DFT results

Crystal; Symmetry; Case; Method; Remark; Substitutional energy [eV]
ordered Ge1.5Si1.5N4; Cc; indium atom occupying a germanium lattice site (In_Ge) (site 1 of 3), on 1 of 6 sublattice sites; DFT-PBE; -; 2.89
InAlO3; R32; tungsten atom occupying an indium lattice site (W_In), on 1 of 8 sublattice sites; DFT-PBE; -; 1.76
α-tin monoxide; -; bismuth atom occupying a tin lattice site (Bi_Sn), on 1 of 16 sublattice sites; rev-vdW-DF2; -; 1.41
ordered Zr0.5Ti0.5Si2; Amm2; antimony atom occupying a silicon lattice site (Sb_Si) (site 4 of 4), on 1 of 20 sublattice sites; DFT-r2SCAN; -; 1.14
HfWN2; P-6m2; chromium atom occupying a tungsten lattice site (Cr_W), on 1 of 9 sublattice sites; DFT-PBEsol; -; 0.41
cubic tin telluride; -; bromine atom occupying a tellurium lattice site (Br_Te), on 1 of 16 sublattice sites; DFT-PBEsol; -; -0.03
Ru3Ga4; P-1; mercury atom occupying a gallium lattice site (Hg_Ga) (6-fold site), -0.5% (100) epitaxial strain, dopant fraction 1/20; DFT-PBEsol; -; 1.02
CdZnSSe; Pmm2; silver atom occupying a cadmium lattice site (Ag_Cd), on 1 of 8 sublattice sites; PET-OMat-S (machine-learned potential); -; 1.31
CdAs2; I4122; Ga substituting for Cd, 1 in 8; PBE+D3(BJ); doubtful: it includes the strain energy of another functional's geometry; 0.20
willemite-II Si3N4; I-43d; Bi substituting for Si, 1 in 12; PBE+D3(BJ); doubtful: it includes the strain energy of another functional's geometry; 6.84
Ba2PCl; R-3m; selenium atom occupying a chlorine lattice site (Se_Cl), on 1 of 7 sublattice sites; DFT-PBEsol; -; 1.50
NbMoSe3Te; P3m1; Sc substituting for Nb, 1 in 4; r²SCAN+rVV10; -; -0.85
WGe2 (tungsten digermanide); I4/mmm; tin atom occupying a germanium lattice site (Sn_Ge), on 1 of 18 sublattice sites; DFT-PBEsol; -; 0.95
NiCu2Al3; P2/m; cobalt atom occupying a nickel lattice site (Co_Ni), on 1 of 4 sublattice sites; DFT (LDA); doubtful: it includes the strain energy of another functional's geometry; -0.06
Mg2AgZn; Fm-3m; Cu substituting for Ag, 1 in 8; DFT-PBE; -; 0.34
NbWS2Se2; P3m1; phosphorus atom occupying a sulfur lattice site (P_S) (next to 3 Nb), on 1 of 8 sublattice sites; PBE+D3(BJ); -; 1.96